First-principles data

TiMo2Si2C5 (space group P3m1), In substituting for Si (site 1 of 2), 1 in 8 by DFT-r2SCAN => density of electronic states g(E) within roughly 0.4 eV on either side of the Fermi level 0.448 states/eV per atom
CaCu12 (space group C2/m), neutral Cu vacancy (site 2 of 3), 26-atom cell by HSEsol => density of electronic states g(E) within roughly 0.4 eV on either side of the Fermi level 0.233 states/eV per atom
V2GaC (space group P63/mmc), Mn substituting for V, 1 in 16 by DFT-r2SCAN => density of electronic states g(E) within roughly 0.4 eV on either side of the Fermi level 0.541 states/eV per atom, spin polarisation in the vicinity of the Fermi level -2.83 %, net magnetic moment of the simulation cell (spin only) 2.07 μ_B, maximum site-projected spin moment 2.793 μ_B
VCo3 (space group R-3m) by DFT-PBEsol => density of electronic states g(E) within roughly 0.4 eV on either side of the Fermi level 1.043 states/eV per atom
Ga5 Rh1 U1 (space group P4/mmm) by DFT (LDA) => density of electronic states g(E) within roughly 0.4 eV on either side of the Fermi level 0.883 states/eV per atom
yttrium tetraboride (space group P4/mbm), point defect Cd_Y, 1 in 8 by BEEF-vdW => density of electronic states g(E) within roughly 0.4 eV on either side of the Fermi level 0.126 states/eV per atom
niobium diselenide (space group P6₃/mmc) by HSE06+D3(BJ) => density of electronic states g(E) within roughly 0.4 eV on either side of the Fermi level 0.520 states/eV per atom
Be12 Fe1 (space group I4/mmm) by DFT-PBEsol => density of electronic states g(E) within roughly 0.4 eV on either side of the Fermi level 0.214 states/eV per atom